Calculated properties

rev-vdW-DF2//r²SCAN+rVV10 run on clean (110) facet of Mo, reaction ZnEt2 → ZnEt* + Et* (ZnEt2 = diethylzinc) at a full inhibitor layer of butanethiol (bound by BuSH → C4H9S* + ½ H2; 5.9 per nm²), 1.54 nm² periodic slab model (remark: not checked against measurements; from a constrained structure, not a true saddle; the inhibitors move aside, over an unknown barrier; the top may be a constrained point on the way into the layer) finished: transition-state energy referenced to the reactants at infinite separation = 1.63 eV, change in transition-state energy on inhibition, inhibited minus uninhibited, most favourable site on each surface = 3.29 eV
transition-state theory on HSE06-D3(BJ)//r²SCAN+rVV10 run on non-crystalline Al2O3 with 7.2 surface OH groups per square nanometer, reaction C8H11O3Si* + H2 → C8H12O3Si + H* at a full inhibitor layer of trimethoxy(phenyl)silane (bound by SiPh(OMe)3 + H* → SiC8H11O2* + CH4O; 1.8 per nm²), at a gas pressure of 10 Pa, in a 1.11 nm² simulation cell (remark: r2SCAN+rVV10 missed its lab check on layers' densities and losses; crowded by its periodic images; one patch of a glass that a learned potential made; other bonds change too; the slab has a lower form; with estimated vibrations) finished: log10 of the site-normalized net reaction rate in s⁻¹ at 150 °C, with competing channels neglected = -26.4, log10 of the site-normalized net reaction rate in s⁻¹ at 250 °C, with competing channels neglected = -19.6, log10 of the site-normalized net reaction rate in s⁻¹ at 350 °C, with competing channels neglected = -15.0, log10 of the site-normalized net reaction rate in s⁻¹ at 450 °C, with competing channels neglected = -11.7
optB88-vdW//r²SCAN+rVV10 run on aminated monoclinic HfO2(001) surface with 3.8 NH2 and 3.8 OH groups per nm² (all in bridging sites), reaction Ru(tmm)(CO)3 → Ru(tmm)(CO)2* + CO (Ru(tmm)(CO)3 = tricarbonyl(trimethylenemethane)ruthenium), 1.06 nm² periodic slab model (remark: not checked against measurements; the slab has a lower form) finished: reaction energy with the products still adsorbed, referenced to the separated reactants = 0.44 eV, ΔE_rxn (separated reactants → separated products) = 0.79 eV, annealed-surface reaction energy, separated reactants to separated products = 0.68 eV, ΔE_des (gaseous product) = 0.34 eV
rev-vdW-DF2//r²SCAN+rVV10 run on germanium (100) surface, 2×1 dimer reconstruction, with one hydrogen atom on each dimer atom, reaction Ge-H* + aniline → Ge-NHPh* + H2, 1.28 nm² periodic slab model (remark: not checked against measurements) finished: reaction energy with the products still adsorbed, referenced to the separated reactants = -0.08 eV, ΔE_rxn (separated reactants → separated products) = -0.02 eV, ΔE_des (gaseous product) = 0.06 eV